DFT results

CaF2-type PtAl₂
functional: PBEsol + Boltzmann transport
remark: the same calculation in r2SCAN missed its lab check
EMFP at 295 K (ρλ product / phonon-limited resistivity): 12.4 nm
λ_e (current-weighted, T = 295 K): 13.8 nm

near-interface H interstitial at Al₂O₃ on Al₀.₂₅Ga₀.₇₅N(0001), Ga-face (0001) Al₀.₂₅Ga₀.₇₅N against a-Al₂O₃, interface 1, 3.8 Å into the amorphous side, neighbours 1 O (charge +1) or 2 Al (charge -1)
functional: HISS
remark: one site in one model; its depth differs with its charge; the same calculation in HSE06 missed its lab check
disproportionation energy U_eff for 2 D^q → D^(q+1) + D^(q−1), q = 0: -3.52 eV

Rh(CH₂CHCH₂)₃ adsorbed on the Rh(111) surface precovered with 5.1 × 10^14 H atoms/cm², simulation cell of 1.57 nm² in the surface plane
functional: optB88-vdW//rev-vdW-DF2
remark: the same calculation in rev-vdW-DF2 missed its lab check on clean surfaces; it may split as it lands
adsorption energy penalty vs. the clean surface (positive = weaker binding): 0.01 eV

SiH₄ on the pristine SrO-terminated (001) surface of tetragonal SrTiO₃, coverage 0.83 × 10¹⁴ cm⁻², molecular state
functional: ωB97M-V//r²SCAN+rVV10
remark: not checked against measurements; the real surface's reconstruction is left out
E_ads (negative for stable adsorption): -1.30 eV

TiN(100) surface, no adsorbates or surface termination groups, reaction Hf(NMe2)3* → Hf(NMe2)2* + NMe2* (further dissociation; following Hf(NMe2)4 → Hf(NMe2)3* + NMe2*; the grafted Hf is bonded to one N of the surface), 1.16 nm² slab cell
functional: RPBE//r²SCAN+rVV10
remark: not checked against measurements; its electronic state is in doubt; other bonds change too
reaction energy: 1.04 eV

amorphous InGaZnO4, O atom (bonded to 2 Ga and 1 Zn; 2.54 Å from the defect) at interstitial H (charge -1; as H on metal; nearest metals In at 1.9 Å, Zn at 2.1 Å, Ga at 2.1 Å, Zn at 2.3 Å and In at 3.1 Å)
functional: HSE06 on r²SCAN geometries
remark: such values missed their lab check; a learned potential made the glass; usually not the lowest form at this charge
C_Q(¹⁷O): 3.49 MHz

Si(110), with one H on each top Si atom, surface Si atom (bonded to 3 Si, and to C of the adsorbate; 0.1 Å above the adsorbate-free surface's top heavy atom) beside reacted C2H4 (turned into C2H5 (with H from the slab, on Si)), coverage 0.80 per nm²
functional: HSE06 ΔSCF on r²SCAN+rVV10 geometries
remark: other products may be lower
silicon 2p3/2 ionisation energy referred to the adsorbate-free surface's vacuum level after calibration against a single measured line: 104.09 eV
E_B(Si 2p3/2) − E_B(substrate Si 2p3/2): 0.13 eV

pseudomorphically strained Ti thin film on an adsorbate-free TaC(100) substrate, 3 monolayers
functional: r²SCAN+rVV10
E_vac − E_F: 3.58 eV
closest film–substrate contact to C, first film layer: 2.10 Å
absolute Hirshfeld spin moment per atom of the top layer: 0.44 μB
E_d − E_F of the surface layer: 1.16 eV

MoO2(acac)2 adsorbed on Mo(111), acac: acetylacetonate
functional: rev-vdW-DF2
remark: some starts fell apart, so it may be short-lived
adsorption zero-point energy difference, adsorbed minus free state: -0.16 eV
net Bader charge of the adsorbate: -3.08 e
adsorbate-induced work function change, one adsorbate per 1.55 nm²: -0.82 eV
highest-frequency harmonic mode of the adsorbate: 3103 1/cm

non-crystalline Ga-Zn oxide of metal composition Ga:Zn = 1:5, Ga atom (neighbours O at 1.77, 1.78 and 1.79 Å; nearest metal Zn at 3.07 Å; 2.04 Å from the defect) at an O vacancy (charge +2; the missing O was bonded to 1 Ga and 2 Zn; nearest metals Zn at 2.0 Å, Ga at 2.0 Å, Zn at 2.5 Å, Zn at 3.2 Å and Ga at 3.2 Å)
functional: r²SCAN ΔSCF
remark: not checked against measurements; a learned potential made the glass; without the cell's charged background, about 0.2 eV higher per unit of positive charge
Ga 2p BE shift vs. mean Ga BE of the defect-free film: 1.20 eV

isolated W atom on a suspended pristine 1T-PtSe₂ monolayer, where the atom settles on the sheet
functional: r²SCAN+rVV10
remark: this method missed its lab check
perpendicular distance from the mid-plane of the sheet: 0.70 Å

ZrBi₂ (Pnnm), geometry optimized at the r²SCAN level, axis convention c < a < b
functional: hybrid DFT (HSE06)
remark: without dispersion, so weakly bound layers or chains may lie too far apart
areal ballistic conductance for transport normal to the (111) plane: 0.0858 ×10¹⁵ S/m²